Calculated properties

Crystal & Symmetry & Case & Method & Remark & Calculated band gap [eV] \\
\hline
orthorhombic Al$_{6}$Fe$_{6}$Tm & Immm, no. 71 & - & DFT-r2SCAN & 4f levels left out & 0.00 \\
cubic OsSeTe & P2$_{1}$3, no. 198 & spin-paired calculation & DFT-HSE06 & - & 0.81 \\